[r2SCAN on HSE06 geometries] monoclinic HfO2 [P21/c], interstitial W, charge -3, spin 1/2, about C1 symmetry, nucleus: Hf with 7 O at 2.06 to 2.35 Å and 1 W at 2.73 Å, 2.73 Å from the atom with the most spin (remark: hardly checked against measurements for such a metal; this charge is never the stable one; the isotropic part lacks core polarization): A_iso(¹⁷⁷Hf) = 24.1 MHz, dipolar ¹⁷⁷Hf hyperfine coupling constant T (A∥ = a_iso + 2T) = 2.09 MHz